First-principles data

1. Si27C18O45H54 supercell representing low-k OSG (SiCOH) with 2 terminal methyls per 3 Si, one H2 molecule: transition-state theory on PBE0-D3(BJ) on r2SCAN+rVV10 geometries (remark: not checked against measurements; the glass is a bond-switching model; uncertain by an order of magnitude or more; a real film may be far more permeable; in some cells the top is approximate, as no saddle converged) log10 of the permeability in mol/(m s Pa) (dilute gas, 25 °C, median over 5 cells) -14.0, log10 of the permeability in mol/(m s Pa) (dilute gas, 200 °C, median over 5 cells) -13.4, log10 of the permeability in mol/(m s Pa) (dilute gas, 400 °C, median over 5 cells) -13.1
2. a-SiO2 after densification, one CO molecule, at one cell's bottleneck, in a ring of 9 Si and 9 O atoms, centred 2.03 Å from the nearest atom of the undisturbed glass, closest contact C to O 2.32 Å: transition-state theory on r2SCAN+rVV10 (remark: not checked against measurements; the glass is a bond-switching model; uncertain by an order of magnitude or more; a real film may be far more permeable) log10 of the permeability in mol/(m s Pa) (that cell's, dilute gas, 25 °C) -35.9, log10 of the permeability in mol/(m s Pa) (that cell's, dilute gas, 200 °C) -28.4, log10 of the permeability in mol/(m s Pa) (that cell's, dilute gas, 400 °C) -24.6, log10 of the permeability in mol/(m s Pa) (that cell's, dilute gas, 900 °C) -20.6
3. amorphous silicon oxycarbide with 9% C and no H (modelled as Si42C10O64), one HF molecule, at one cell's bottleneck, in a ring of 7 Si and 7 O atoms, centred 2.3 Å from the nearest atom of the undisturbed glass, closest contact H to O 1.57 Å: transition-state theory on r2SCAN+rVV10 (remark: not checked against measurements; the glass is a bond-switching model; may hold only below about 10^3 Pa; for the intact gas, which may also react with the glass; uncertain by an order of magnitude or more; a real film may be far more permeable) log10 of the permeability in mol/(m s Pa) (that cell's, dilute gas, 25 °C) -15.0
4. amorphous SiC:H with a hydrogen content of 42 at.% (simulation cell Si40C44H60), one H2O molecule, at one cell's bottleneck, centred 1.56 Å from the nearest atom of the undisturbed glass, closest contact H to H 1.37 Å: transition-state theory on r2SCAN+rVV10 (remark: not checked against measurements; the glass is a bond-switching model; may hold only below about 10^5 Pa; uncertain by an order of magnitude or more; a real film may be far more permeable) log10 of the permeability in mol/(m s Pa) (that cell's, dilute gas, 25 °C) -37.4
5. organosilicate glass (SiCOH) with 25% of its bridges as Si-CH2-Si (Si32C16O48H32 model), one NH3 molecule: transition-state theory on r2SCAN on r2SCAN+rVV10 geometries (remark: not checked against measurements; the glass is a bond-switching model; may hold only below about 10^4 Pa; uncertain by an order of magnitude or more; a real film may be far more permeable; in some cells a lower path may be missing, or the top is approximate, as no saddle converged, or what the saddle joins is unconfirmed) log10 of the permeability in mol/(m s Pa) (dilute gas, 25 °C, median over 5 cells) -24.9
6. a-Si:H (10% H, H12Si108 cell), one N2 molecule, at one cell's bottleneck, in a ring of 16 Si atoms, centred 1.34 Å from the nearest atom of the undisturbed glass, closest contact N to H 2.07 Å: transition-state theory on r2SCAN+rVV10 (remark: not checked against measurements; a learned potential made the glass; for the intact gas, which may also react with the glass; uncertain by an order of magnitude or more; a real film may be far more permeable) log10 of the permeability in mol/(m s Pa) (that cell's, dilute gas, 25 °C) -45.3, log10 of the permeability in mol/(m s Pa) (that cell's, dilute gas, 200 °C) -34.1, log10 of the permeability in mol/(m s Pa) (that cell's, dilute gas, 400 °C) -28.4
7. amorphous SiBCN network in which 8% of the atoms are hydrogen (simulation cell Si28B24N54C8H10), one H2 molecule, at one cell's bottleneck, in a ring of 4 Si, 3 B and 7 N atoms, centred 1.89 Å from the nearest atom of the undisturbed glass, closest contact H to N 1.93 Å: transition-state theory on r2SCAN+rVV10 (remark: not checked against measurements; the glass is a bond-switching model; for the intact gas, which may also react with the glass; uncertain by an order of magnitude or more; a real film may be far more permeable) log10 of the permeability in mol/(m s Pa) (that cell's, dilute gas, 25 °C) -36.2, log10 of the permeability in mol/(m s Pa) (that cell's, dilute gas, 200 °C) -27.9, log10 of the permeability in mol/(m s Pa) (that cell's, dilute gas, 400 °C) -23.6
8. amorphous-phase Al2SiO5, one He atom, at one cell's bottleneck, in a ring of 2 Al, 3 Si and 5 O atoms, centred 1.67 Å from the nearest atom of the undisturbed glass, closest contact He to O 2.08 Å: transition-state theory on r2SCAN+rVV10 (remark: not checked against measurements; a learned potential made the glass; uncertain by an order of magnitude or more; a real film may be far more permeable) log10 of the permeability in mol/(m s Pa) (that cell's, dilute gas, 25 °C) -29.8, log10 of the permeability in mol/(m s Pa) (that cell's, dilute gas, 200 °C) -23.7, log10 of the permeability in mol/(m s Pa) (that cell's, dilute gas, 400 °C) -20.7, log10 of the permeability in mol/(m s Pa) (that cell's, dilute gas, 900 °C) -17.6
9. SiN:H (amorphous, H content 20 at.%, model Si44N62H26), one Ar atom, at one cell's bottleneck, in a ring of 7 Si and 7 N atoms, centred 1.12 Å from the nearest atom of the undisturbed glass, closest contact Ar to H 2.01 Å: transition-state theory on r2SCAN+rVV10 (remark: not checked against measurements; the glass is a bond-switching model; uncertain by an order of magnitude or more; a real film may be far more permeable) log10 of the permeability in mol/(m s Pa) (that cell's, dilute gas, 25 °C) -103.1, log10 of the permeability in mol/(m s Pa) (that cell's, dilute gas, 200 °C) -70.3, log10 of the permeability in mol/(m s Pa) (that cell's, dilute gas, 400 °C) -53.7
10. phosphosilicate glass with one P to eight Si (modelled as Si32P4O74), one HCl molecule: transition-state theory on rev-vdW-DF2 on r2SCAN+rVV10 geometries (remark: not checked against measurements; the glass is a bond-switching model; for the intact gas, which may also react with the glass; uncertain by an order of magnitude or more; a real film may be far more permeable; in some cells a lower path may be missing) log10 of the permeability in mol/(m s Pa) (dilute gas, 200 °C, median over 5 cells) -28.5, log10 of the permeability in mol/(m s Pa) (dilute gas, 400 °C, median over 5 cells) -24.4, log10 of the permeability in mol/(m s Pa) (dilute gas, 900 °C, median over 5 cells) -20.3
11. amorphous-phase TiO2, one H2O molecule, at one cell's bottleneck, in a ring of 5 Ti and 5 O atoms, centred 1.6 Å from the nearest atom of the undisturbed glass, closest contact H to O 1.48 Å: transition-state theory on r2SCAN+rVV10 (remark: not checked against measurements; a learned potential made the glass; bonds of the glass change; may hold only below about 10^1 Pa; for the intact gas, which may also react with the glass; a lower path may be missing; uncertain by an order of magnitude or more; a real film may be far more permeable) log10 of the permeability in mol/(m s Pa) (that cell's, dilute gas, 25 °C) -43.4
12. hydrogenated amorphous carbon (a-C:H) with 36% H (modelled as C96H54), one Xe atom: transition-state theory on rev-vdW-DF2 on r2SCAN+rVV10 geometries (remark: not checked against measurements; the glass is a bond-switching model; uncertain by an order of magnitude or more; a real film may be far more permeable; in some cells the gas is partly an ion, which semilocal DFT favours) log10 of the permeability in mol/(m s Pa) (dilute gas, 25 °C, median over 5 cells) -85.0, log10 of the permeability in mol/(m s Pa) (dilute gas, 200 °C, median over 5 cells) -58.9, log10 of the permeability in mol/(m s Pa) (dilute gas, 400 °C, median over 5 cells) -45.6
13. organosilica glass (SiCOH) with equimolar CH3 and Si (model composition Si22C22O33H66), one CO2 molecule, at one cell's bottleneck, centred 1.25 Å from the nearest atom of the undisturbed glass, closest contact O to H 2.51 Å: transition-state theory on r2SCAN+rVV10 (remark: not checked against measurements; the glass is a bond-switching model; the gas only turns or shifts at the saddle; one of the path's saddles is unconfirmed, so the barrier may be too low; uncertain by an order of magnitude or more; a real film may be far more permeable) log10 of the permeability in mol/(m s Pa) (that cell's, dilute gas, 25 °C) -15.8, log10 of the permeability in mol/(m s Pa) (that cell's, dilute gas, 200 °C) -15.4, log10 of the permeability in mol/(m s Pa) (that cell's, dilute gas, 400 °C) -15.1
14. hydrogenated amorphous silicon carbon nitride (SiCN:H) with 39 at.% H (model composition Si36N22C28H54), one HCl molecule, at one cell's bottleneck, in a ring of 13 Si, 10 C and 3 N atoms, centred 1.73 Å from the nearest atom of the undisturbed glass, closest contact H to H 1.98 Å: transition-state theory on r2SCAN+rVV10 (remark: not checked against measurements; the glass is a bond-switching model; may hold only below about 10^4 Pa; for the intact gas, which may also react with the glass; uncertain by an order of magnitude or more; a real film may be far more permeable) log10 of the permeability in mol/(m s Pa) (that cell's, dilute gas, 25 °C) -27.4
15. amorphous AlN, one Ar atom, at one cell's bottleneck, in a ring of 5 Al and 5 N atoms, centred 1.34 Å from the nearest atom of the undisturbed glass, closest contact Ar to Al 2.21 Å: transition-state theory on r2SCAN+rVV10 (remark: not checked against measurements; a learned potential made the glass; bonds of the glass change; a lower path may be missing; uncertain by an order of magnitude or more; a real film may be far more permeable) log10 of the permeability in mol/(m s Pa) (that cell's, dilute gas, 25 °C) -139.5, log10 of the permeability in mol/(m s Pa) (that cell's, dilute gas, 200 °C) -93.2, log10 of the permeability in mol/(m s Pa) (that cell's, dilute gas, 400 °C) -69.8
16. amorphous Si4O5N2, one CO2 molecule: transition-state theory on rev-vdW-DF2 on r2SCAN+rVV10 geometries (remark: not checked against measurements; a learned potential made the glass; for the intact gas, which may also react with the glass; uncertain by an order of magnitude or more; a real film may be far more permeable) log10 of the permeability in mol/(m s Pa) (dilute gas, 25 °C, median over 5 cells) -42.7, log10 of the permeability in mol/(m s Pa) (dilute gas, 200 °C, median over 5 cells) -32.7, log10 of the permeability in mol/(m s Pa) (dilute gas, 400 °C, median over 5 cells) -27.6, log10 of the permeability in mol/(m s Pa) (dilute gas, 900 °C, median over 5 cells) -22.4